Simulation summary

## pristine monoclinic HfO2(001), C atom (in C4F4; bonded to F and C, and to O of the surface) of reacted hexafluorobutadiene (split into C4F4 (on Hf and O) and 2 × F (on Hf)), θ = 0.95 nm⁻²
r²SCAN+rVV10 results
remark: the surface is metastable, as it has a lower form; other products may be lower
d(C–F): 1.30 Å
r(C-C): 1.45 Å
adsorbate–surface C–O bond length: 1.24 Å
vertical position with respect to the top non-H surface atom prior to adsorption: 1.2 Å